Calculated properties

Calculations on KAlH4 (Cmcm) with DFT-r2SCAN yield a total magnetic moment per atom of 0.00 Bohr magnetons per atom. With DFT-r2SCAN, we obtain for NaSrBrCl2 (P63mc, no. 186) a total magnetic moment per atom of 0.00 Bohr magnetons per atom. Calculations on GaSbO4 (I41md, no. 109) with DFT-HSE06 yield a total magnetic moment per atom of 0.00 Bohr magnetons per atom. Calculations on Ba2H3Cl (P-3m1, no. 164) with r2SCAN+rVV10 yield a total magnetic moment per atom of 0.00 Bohr magnetons per atom. With DFT-r2SCAN, we obtain for RbLaO2 (R-3m, no. 166) a total magnetic moment per atom of 0.00 Bohr magnetons per atom. With r2SCAN+rVV10, we obtain for NaCaTa2O6 (Cmmm, no. 65) a total magnetic moment per atom of 0.00 Bohr magnetons per atom. Calculations on Li8Pb5 (I4/mmm) with DFT-PBE yield a total magnetic moment per atom of 0.00 Bohr magnetons per atom. Calculations on tetragonal zircon BiVO4 (I41/amd) with r2SCAN+D4 yield a total magnetic moment per atom of 0.00 Bohr magnetons per atom. With DFT-r2SCAN, we obtain for LaSiP3 (P21/c, no. 14) a total magnetic moment per atom of 0.00 Bohr magnetons per atom. With DFT-PBEsol, we obtain for SnTaS2 (P63/mmc) a total magnetic moment per atom of 0.00 Bohr magnetons per atom. With r2SCAN+rVV10, we obtain for GeS2 (P42/nmc, no. 137) a total magnetic moment per atom of 0.00 Bohr magnetons per atom. With DFT-r2SCAN, we obtain for Tl2WO3F2 (Pmm2, no. 25) a total magnetic moment per atom of 0.00 Bohr magnetons per atom. Calculations on Na4CdP2 (R-3m, no. 166) with r2SCAN+rVV10 yield a total magnetic moment per atom of 0.00 Bohr magnetons per atom. Calculations on anti-CdI2-type Ti2O (P-3m1) with r2SCAN+rVV10 yield a total magnetic moment per atom of 0.00 Bohr magnetons per atom. Calculations on L12 Pt3Al with r2SCAN+rVV10 yield a total magnetic moment per atom of 0.00 Bohr magnetons per atom. With r2SCAN+rVV10, we obtain for Na2HfCl6 (P-31m, no. 162) a total magnetic moment per atom of 0.00 Bohr magnetons per atom.